Calculated properties

- 1T'-molybdenum(IV) telluride, at the r2SCAN equilibrium geometry, lattice constants ordered b < a < c: r2SCAN + Boltzmann transport with a constant mean free path (remark: not checked against measurements; without dispersion, so weakly bound layers or chains may lie too far apart) transverse orbital magnetoresistance Δρ/ρ at Bλ = 100 T nm (averaged over three axes) 5.3 %, transverse orbital magnetoresistance Δρ/ρ at Bλ = 1000 T nm (averaged over three axes) 160 %, longitudinal orbital magnetoresistance Δρ/ρ at Bℓ = 100 T nm, averaged over three axes 1.2 %, longitudinal orbital magnetoresistance Δρ/ρ at Bℓ = 1000 T nm, averaged over three axes 15 %
- amorphous Si$_2$N$_2$O functionalized with NH$_2$ at 1.7/nm², OH at 3.4/nm² and NH at 3.4/nm², reaction N-H* + Ru(tmm)(CO)3 → N-Ru(CO)3(tmm·H)* (Ru(tmm)(CO)3 = tricarbonyl(trimethylenemethane)ruthenium), supercell area of 1.18 nm²: HSE06-D3(BJ)//r2SCAN+rVV10 (remark: not checked against measurements; its edge-sharing tetrahedra may be unusually reactive; one patch of a glass that a learned potential made; the slab has a lower form) ΔE$_{rxn}$ (separated reactants → adsorbed products) 0.19 eV
- wurtzite AlN co-doped with Mg (12.5% of cation sites) and Hf (12.5% of cation sites), relaxed lattice parameters and positions (zero stress), one Al$_{36}$Mg$_6$Hf$_6$N$_{48}$ SQS, no configurational averaging: LDA (remark: the same calculation in r2SCAN+rVV10 missed its lab check) thickness-mode electromechanical coupling coefficient kt² 21.6 %
- an isolated pair of neutral H and Li atoms, lowest electronic state found, relative to the separate atoms: scalar-relativistic Hartree-Fock (remark: not checked against measurements) pair potential V(r) at r = 0.25 Å 65.58 eV, pair potential V(r) at r = 0.3 Å 48.27 eV, pair potential V(r) at r = 0.35 Å 37.23 eV, pair potential V(r) at r = 0.4 Å 29.61 eV, pair potential V(r) at r = 0.45 Å 24.06 eV, pair potential V(r) at r = 0.5 Å 19.72 eV